Relaxed structures from a DFT study of Al(CH3)2Cl adsorbed on Al-terminated RuAl(100) precovered with 2.5 acac per nm²

They can include metastable forms and reference structures, such as a clean host or a free molecule. Learned potentials proposed many of the starting structures, and made any amorphous part.

A slab (Al73C22ClH34O8Ru54), relaxed in rev-vdW-DF2 with the first 72 atoms held:
192
Lattice="12.6974 0 0 0 12.6974 0 0 0 30" pbc="T T F"
Al 0 0 6
Al 4.233 0 6
Al 8.465 0 6
Al 2.116 2.116 6
Al 6.349 2.116 6
Al 10.581 2.116 6
Al 0 4.233 6
Al 4.233 4.233 6
Al 8.465 4.233 6
Al 2.116 6.349 6
Al 6.349 6.349 6
Al 10.581 6.349 6
Al 0 8.465 6
Al 4.233 8.465 6
Al 8.465 8.465 6
Al 2.116 10.581 6
Al 6.349 10.581 6
Al 10.581 10.581 6
Ru 2.116 0 7.496
Ru 6.349 0 7.496
Ru 10.581 0 7.496
Ru 0 2.116 7.496
Ru 4.233 2.116 7.496
Ru 8.465 2.116 7.496
Ru 2.116 4.233 7.496
Ru 6.349 4.233 7.496
Ru 10.581 4.233 7.496
Ru 0 6.349 7.496
Ru 4.233 6.349 7.496
Ru 8.465 6.349 7.496
Ru 2.116 8.465 7.496
Ru 6.349 8.465 7.496
Ru 10.581 8.465 7.496
Ru 0 10.581 7.496
Ru 4.233 10.581 7.496
Ru 8.465 10.581 7.496
Al 0 0 8.993
Al 4.233 0 8.993
Al 8.465 0 8.993
Al 2.116 2.116 8.993
Al 6.349 2.116 8.993
Al 10.581 2.116 8.993
Al 0 4.233 8.993
Al 4.233 4.233 8.993
Al 8.465 4.233 8.993
Al 2.116 6.349 8.993
Al 6.349 6.349 8.993
Al 10.581 6.349 8.993
Al 0 8.465 8.993
Al 4.233 8.465 8.993
Al 8.465 8.465 8.993
Al 2.116 10.581 8.993
Al 6.349 10.581 8.993
Al 10.581 10.581 8.993
Ru 2.116 0 10.489
Ru 6.349 0 10.489
Ru 10.581 0 10.489
Ru 0 2.116 10.489
Ru 4.233 2.116 10.489
Ru 8.465 2.116 10.489
Ru 2.116 4.233 10.489
Ru 6.349 4.233 10.489
Ru 10.581 4.233 10.489
Ru 0 6.349 10.489
Ru 4.233 6.349 10.489
Ru 8.465 6.349 10.489
Ru 2.116 8.465 10.489
Ru 6.349 8.465 10.489
Ru 10.581 8.465 10.489
Ru 0 10.581 10.489
Ru 4.233 10.581 10.489
Ru 8.465 10.581 10.489
Al 8.46 4.232 11.945
Al 0.002 0.002 11.969
Al 8.465 0.004 11.963
Al 2.112 2.115 11.977
Al 6.348 2.115 11.956
Al 10.592 2.081 11.968
Al 0.021 4.237 11.96
Al 4.233 4.242 11.965
Al 2.117 6.352 11.972
Al 6.331 6.358 11.963
Al 10.583 6.359 11.971
Al 0.003 8.459 11.975
Al 4.229 8.476 11.986
Al 8.46 8.477 11.966
Al 2.113 10.582 11.976
Al 6.344 10.568 11.972
Al 10.581 10.576 11.984
Al 4.236 12.693 11.968
Ru 10.584 4.202 13.422
Ru 2.152 0.001 13.513
Ru 6.326 0.005 13.513
Ru -0.001 2.136 13.545
Ru 4.227 2.099 13.526
Ru 8.491 2.147 13.516
Ru 2.108 4.213 13.526
Ru 6.385 4.243 13.5
Ru 8.451 6.345 13.468
Ru 4.24 6.392 13.55
Ru 12.672 6.359 13.524
Ru 10.601 8.445 13.544
Ru 2.11 8.491 13.536
Ru 4.206 10.59 13.543
Ru 8.483 10.581 13.524
Ru 12.693 10.552 13.511
Ru 10.579 12.693 13.545
Ru 6.312 8.442 13.572
Al 8.449 0.021 14.75
Al 4.255 4.241 14.713
Al 2.1 6.352 14.747
Al 8.47 8.441 14.746
Al 0.022 12.687 14.729
Al 6.365 2.138 14.751
Al 12.656 4.259 14.833
Al 6.346 10.582 14.752
Al 2.11 2.1 14.922
Al 10.579 2.129 14.946
Al 8.534 4.273 14.872
Al 6.357 6.309 14.886
Al 10.556 6.27 14.902
Al 2.086 10.604 14.923
Al 10.606 10.564 14.93
Al 4.231 -0.001 14.963
Al 0.003 8.454 14.958
Al 4.182 8.514 15
O 2.364 1.988 16.733
O 10.566 2.385 16.738
O 8.906 4.686 16.666
O 10.664 10.424 16.731
O 1.887 10.801 16.714
C 10.153 5.502 16.807
O 0.055 8.354 16.781
O 4.029 8.671 16.819
O 4.4 12.619 16.792
H 6.339 2.24 17.112
H 8.098 1.873 17.276
Cl 6.098 5.767 17.309
C 11.325 3.253 17.412
C 11.232 4.63 17.357
H 8.937 7.199 17.398
H 3.551 4.532 17.586
C 7.245 2.406 17.728
C 3.068 2.454 17.711
C 9.85 6.676 17.737
H 10.665 7.407 17.701
C 4.591 0.465 17.943
H 0.212 1.864 17.867
H 1.826 4.209 17.863
Al 7.759 4.285 18.01
H 11.952 5.157 17.991
C 12.658 8.605 18.038
C 4.026 9.079 18.042
C 10.917 10.441 17.99
C 2.162 10.81 17.965
C 2.839 3.88 18.128
H 6.493 12.272 18.309
C 4.029 1.684 18.374
C 12.247 2.572 18.388
H 0.418 11.977 18.401
H 10.281 12.451 18.35
H 1.707 7.432 18.46
H 6.071 8.605 18.462
C 11.83 9.584 18.62
C 3.126 10.002 18.592
H 1.96 0.118 18.657
H 7.03 1.931 18.698
H 9.057 11.223 18.698
H 9.706 6.383 18.79
C 10.133 11.448 18.788
C 1.44 11.85 18.778
C 5.538 12.419 18.84
C 0.75 7.688 18.936
C 5.084 8.503 18.943
H 0.151 3.279 18.974
H 5.122 11.422 19.042
H 11.626 1.986 19.087
H 0.18 6.752 19.075
H 4.924 7.422 19.075
H 3.027 4.03 19.201
H 4.436 2.098 19.298
H 11.902 9.677 19.704
H 3.232 10.166 19.666
H 5.722 0.241 19.789
H 10.411 11.461 19.849
H 1.415 11.604 19.848
C 8.116 4.752 19.889
H 0.932 8.126 19.926
H 5.1 8.988 19.927
H 8.009 5.822 20.123
H 9.128 4.443 20.201
H 7.405 4.204 20.532

A slab (Al73C22ClH34O8Ru54), relaxed in rev-vdW-DF2 with the first 72 atoms held:
192
Lattice="12.6974 0 0 0 12.6974 0 0 0 32.5" pbc="T T F"
Al 0 0 6
Al 4.233 0 6
Al 8.465 0 6
Al 2.116 2.116 6
Al 6.349 2.116 6
Al 10.581 2.116 6
Al 0 4.233 6
Al 4.233 4.233 6
Al 8.465 4.233 6
Al 2.116 6.349 6
Al 6.349 6.349 6
Al 10.581 6.349 6
Al 0 8.465 6
Al 4.233 8.465 6
Al 8.465 8.465 6
Al 2.116 10.581 6
Al 6.349 10.581 6
Al 10.581 10.581 6
Ru 2.116 0 7.496
Ru 6.349 0 7.496
Ru 10.581 0 7.496
Ru 0 2.116 7.496
Ru 4.233 2.116 7.496
Ru 8.465 2.116 7.496
Ru 2.116 4.233 7.496
Ru 6.349 4.233 7.496
Ru 10.581 4.233 7.496
Ru 0 6.349 7.496
Ru 4.233 6.349 7.496
Ru 8.465 6.349 7.496
Ru 2.116 8.465 7.496
Ru 6.349 8.465 7.496
Ru 10.581 8.465 7.496
Ru 0 10.581 7.496
Ru 4.233 10.581 7.496
Ru 8.465 10.581 7.496
Al 0 0 8.993
Al 4.233 0 8.993
Al 8.465 0 8.993
Al 2.116 2.116 8.993
Al 6.349 2.116 8.993
Al 10.581 2.116 8.993
Al 0 4.233 8.993
Al 4.233 4.233 8.993
Al 8.465 4.233 8.993
Al 2.116 6.349 8.993
Al 6.349 6.349 8.993
Al 10.581 6.349 8.993
Al 0 8.465 8.993
Al 4.233 8.465 8.993
Al 8.465 8.465 8.993
Al 2.116 10.581 8.993
Al 6.349 10.581 8.993
Al 10.581 10.581 8.993
Ru 2.116 0 10.489
Ru 6.349 0 10.489
Ru 10.581 0 10.489
Ru 0 2.116 10.489
Ru 4.233 2.116 10.489
Ru 8.465 2.116 10.489
Ru 2.116 4.233 10.489
Ru 6.349 4.233 10.489
Ru 10.581 4.233 10.489
Ru 0 6.349 10.489
Ru 4.233 6.349 10.489
Ru 8.465 6.349 10.489
Ru 2.116 8.465 10.489
Ru 6.349 8.465 10.489
Ru 10.581 8.465 10.489
Ru 0 10.581 10.489
Ru 4.233 10.581 10.489
Ru 8.465 10.581 10.489
Al 8.475 0.011 11.978
Al 12.694 0.007 11.987
Al 2.109 2.084 11.958
Al 6.361 2.123 11.959
Al 10.585 2.114 11.976
Al 4.256 4.249 11.957
Al 8.469 4.227 11.994
Al 12.667 4.221 11.967
Al 6.347 6.341 11.977
Al 10.567 6.343 11.958
Al 2.133 6.368 11.972
Al 0.011 8.481 11.956
Al 4.227 8.465 11.964
Al 8.456 8.462 11.956
Al 2.106 10.577 11.993
Al 6.342 10.573 11.964
Al 10.587 10.594 11.966
Al 4.23 12.688 11.96
Ru 2.107 4.214 13.41
Ru 0.039 2.13 13.54
Ru 4.219 2.141 13.465
Ru 8.468 2.115 13.546
Ru 0.018 6.333 13.464
Ru 4.23 6.335 13.534
Ru 8.447 6.33 13.544
Ru 6.346 8.435 13.521
Ru 2.111 8.454 13.546
Ru 10.58 8.494 13.477
Ru 4.205 10.578 13.54
Ru 8.48 10.602 13.522
Ru 12.688 10.608 13.548
Ru 2.099 12.696 13.542
Ru 6.372 12.692 13.52
Ru 10.589 12.677 13.541
Ru 6.351 4.249 13.551
Ru 10.59 4.238 13.556
Al 4.229 0.032 14.734
Al 6.327 2.126 14.744
Al 10.601 6.382 14.734
Al 8.479 8.468 14.741
Al 12.687 8.452 14.739
Al 10.611 2.105 14.754
Al 4.178 4.241 14.842
Al 4.221 8.442 14.768
Al 6.349 10.564 14.75
Al 0.004 0.024 14.949
Al 8.488 0.005 14.947
Al 2.14 2.13 14.923
Al 2.105 6.281 14.939
Al 10.581 10.583 14.936
Al 8.464 4.219 14.957
Al 0.05 4.252 14.956
Al 6.329 6.323 14.957
Al 2.075 10.583 14.955
O 2.46 2.339 16.693
O 0.542 4.558 16.65
O 10.437 10.539 16.746
O 0.074 0.078 16.781
O 8.498 4.258 16.804
C 1.694 5.394 16.831
O 6.392 6.299 16.801
O 2.004 10.604 16.788
O 8.415 12.642 16.768
C 3.249 3.316 17.165
C 2.934 4.666 17.188
H 5.005 2.054 17.265
H 0.528 7.1 17.512
H 3.708 5.299 17.641
H 11.055 4.619 17.739
H 6.517 8.798 17.667
C 8.942 4.999 17.765
C 7.125 6.761 17.759
H 4.462 10.669 17.801
C 2.413 11.245 17.835
C 0.696 0.396 17.858
C 4.482 2.811 17.881
C 1.36 6.467 17.87
C 8.801 0.018 17.99
H 0.255 2.475 17.968
C 10.559 10.902 17.969
H 5.184 3.617 18.137
H 2.223 7.125 18.068
C 8.329 6.189 18.2
H 12.524 10.124 18.245
H 8.091 2.006 18.324
C 10.196 4.521 18.435
C 6.599 7.999 18.428
C 1.812 12.39 18.36
C 3.615 10.649 18.513
C 0.149 1.575 18.603
C 9.806 11.925 18.573
H 10.109 3.447 18.663
H 3.421 9.588 18.74
C 8.056 1.024 18.826
H 11.77 1.414 18.781
H 4.173 2.297 18.809
H 1.041 6.004 18.824
H 5.576 7.812 18.795
H 11.23 9.063 18.821
C 11.557 10.116 18.773
H 6.991 0.738 18.875
H 8.816 6.694 19.035
H 2.252 0.092 19.274
H 7.23 8.347 19.255
H 10.43 5.077 19.352
H 3.898 11.179 19.432
H 0.661 1.75 19.558
H 10.003 12.104 19.63
H 8.451 1.108 19.847
H 11.686 10.502 19.792
H 7.264 3.293 21.106
H 10.429 2.359 21.187
C 10.582 2.661 22.234
C 7.205 3.474 22.191
H 11.35 3.452 22.243
H 6.791 4.483 22.345
H 6.469 2.77 22.612
H 11.012 1.805 22.78
Al 8.934 3.285 23.076
Cl 9.037 3.819 25.128
